Calculated properties

| Crystal | Case | Functional | Remark | C11 [GPa] | C22 [GPa] | C33 [GPa] | C23 [GPa] | C13 [GPa] | C12 [GPa] |
|---|---|---|---|---|---|---|---|---|---|
| HfO$_2$:Ce (Pca2₁, Ce on 6.25% of cation sites) | (111) thin film under +2% epitaxial strain, equal biaxial, one Hf$_{30}$Ce$_2$O$_{64}$ SQS supercell, single-domain, Cartesian 1 along the longest lattice vector of the polar cell, 3 along +P with fluorite as the zero of polarization | DFT (LDA) | not checked against measurements | 352 | 393 | 383 | 128 | 107 | 136 |